DFT results

TiAuLi2 (P4/mmm) by DFT (PBE) (remark: doubtful: it includes the strain energy of another functional's geometry) → formation energy 0.0 eV atom⁻¹
ScAlAs2 (R-3m) by DFT (PBE) → formation energy -0.7 eV atom⁻¹
ordered Ge0.75Si0.25 (C2/m) by PET-OMat-S (machine-learned potential) → formation energy 0.0 eV atom⁻¹
Nd3NiGe2 (Pnma) by DFT (PBE) → formation energy -0.7 eV atom⁻¹
ordered AuAg2Cl2.5Br0.5 (P3m1) by PET-OMAD-S (machine-learned potential) (remark: doubtful: it relaxed to a cell whose proportions differ from the given one's by over 8%) → formation energy -0.2 eV atom⁻¹
Mg3GaAs (Pm-3m) by DFT (r2SCAN) → formation energy 0.0 eV atom⁻¹
CaPbZr2O6 (Amm2) by RPBE (remark: doubtful: it includes the strain energy of another functional's geometry) → formation energy -2.7 eV atom⁻¹
PbGa5P4 (R3m) by DFT-LDA → formation energy -0.2 eV atom⁻¹